| compound | symmetry | method | remark | result |
|---|---|---|---|---|
| MgHfIrZn | #216 | r²SCAN | - | volume 16.5 Å³ per atom |
| strontium iron niobate | #14 | HSE06 | - | sizes of the largest moments within atomic spheres (Fe) 4.06 μB |
| NaYbP2S6 | #2 | r²SCAN | - | formation energy -0.98 eV per atom |
| BiCrSnO6 | #102 | r²SCAN+U | - | mean Bader basin volume (Bi) 12.5 Å³; mean Bader basin volume (Cr) 7.8 Å³; mean Bader basin volume (Sn) 9.9 Å³; mean Bader basin volume (O) 12.8 Å³ |
| Cr3SBr4Cl3 | #156 | r²SCAN+U+rVV10 | - | site moments (Cr) 2.84 μB; site moments (S) -0.18 μB |
| NbIr6Zn5 | #65 | r²SCAN | - | calculated band gap with spin-orbit coupling 0.00 eV |
| Ac2NI2Cl | #72 | HSE06 | - | calculated band gap 3.61 eV |
| BaAuInGe2 | #107 | r²SCAN | metallic, and in good metals electrons carry most of the heat | electronic thermal conductivity by Wiedemann Franz at 300 K 42 W/(m K); bulk over shear modulus 2.20; longitudinal sound speed 3.55 km/s; transverse sound speed 1.89 km/s; mean sound speed 2.11 km/s; Debye temperature 216 K; minimum lattice thermal conductivity 0.48 W/(m K) |
| KIrTeO6 | #74 | r²SCAN | - | energy above hull 6 meV/atom; cohesive energy 4.20 eV/atom; density 5.93 g/cm³; formation energy with spin-orbit coupling -1.173 eV/atom |
| Ru2GeSb | Pmc21 | r²SCAN | - | states at the Fermi level 0.29 per eV per atom |
| BaMgBe2Cl8 | #148 | r²SCAN shifted to the HSE06 gap | - | refractive index at 589 nm (across c) 1.78; refractive index at 589 nm (along c) 1.77 |
| Zr2BrCl3 | #187 | r²SCAN+rVV10 shifted to the HSE06 gap | - | refractive index at 589 nm (across c) 5.03; refractive index at 589 nm (along c) 2.47 |
| ZnMn2Te4 | #227 | r²SCAN+rVV10 | - | field gradient's asymmetry (Te) 0.00 |
| SrCu3Zr4O12 | Im-3 | HSE06 | - | calculated band gap 3.70 eV |
| Fr2AgF8 | I4/mmm | r²SCAN | - | hole mass (along c) 4.8 m_e |
| Tl3U2VSe6 | #12 | r²SCAN+rVV10 | - | field gradient Vzz (V) -1.41 ×10²¹ V/m²; field gradient's asymmetry (V) 0.68; quadrupole coupling size (V) 1.78 MHz; highest NQR line (V) 0.363 MHz |